Computed values

Crystal & Case & Theory & Remark & Result \\
\hline
As in place of Si at the interface of NiSi2(111) on Si(111), type B & 1.95×10¹⁴ per cm² & HSE06 & an idealized interface; the same calculation in r2SCAN failed its lab check & barrier height for electrons (Φ$_{B}$,n) 0.16 eV; hole Schottky barrier height 0.99 eV \\
LaBi(100) deposited on trigonal La$_{2}$O$_{3}$(0001) & - & r2SCAN+rVV10 with HSE06 band edges & this method failed a lab check: a barrier's change between two metals on one substrate & electron injection barrier 2.08 eV; hole injection barrier 3.19 eV \\
TaSi$_{2}$ in contact with diamond(001) & - & r2SCAN with HSE06 band edges & this method failed its lab check & electron injection barrier 4.29 eV; hole injection barrier 1.01 eV \\
WN(0001) deposited on NaMgF$_{3}$(001) & - & r2SCAN+rVV10 with HSE06 band edges & this method failed a lab check: a barrier's change between two metals on one substrate & electron injection barrier 2.84 eV; hole injection barrier 6.77 eV \\
VPd2 on AlGaAs2(110) & - & r2SCAN with HSE06 band edges & this method failed its lab check & electron injection barrier 0.93 eV; hole injection barrier 0.81 eV \\
TiAl(110) deposited on cubic LaAlO$_{3}$(110) & - & r2SCAN+rVV10 with HSE06 band edges & this method failed a lab check: a barrier's change between two metals on one substrate & electron injection barrier 0.95 eV; hole injection barrier 3.92 eV \\
TiFe$_{2}$ in contact with Ge(111) & - & r2SCAN with HSE06 band edges & this method failed its lab check & electron injection barrier 0.26 eV; hole injection barrier 0.39 eV \\
HoHg(100) deposited on LaN(100) & - & r2SCAN+rVV10 with HSE06 band edges & this method failed a lab check: a barrier's change between two metals on one substrate; 4f levels left out & electron injection barrier -0.58 eV; hole injection barrier 1.23 eV \\
Ti$_{5}$Si$_{3}$ in contact with AlN(10$\bar{1}$0) & - & r2SCAN with HSE06 band edges & this method failed its lab check & electron injection barrier 1.97 eV; hole injection barrier 3.64 eV \\
VP(10$\bar{1}$0) deposited on AgYTe$_{2}$(001) & - & r2SCAN+rVV10 with HSE06 band edges & this method failed a lab check: a barrier's change between two metals on one substrate & electron injection barrier 0.83 eV; hole injection barrier 0.61 eV \\
Mo$_{2}$N in contact with O-terminated diamond(001) & - & r2SCAN with HSE06 band edges & this method failed its lab check & electron injection barrier 3.59 eV; hole injection barrier 1.71 eV \\
Fm-3m DyH2(111) on Fm-3m GeTe(111) & - & r2SCAN+rVV10 with HSE06 band edges & this method failed a lab check: a barrier's change between two metals on one substrate; 4f levels left out & electron injection barrier -0.02 eV; hole injection barrier 0.30 eV \\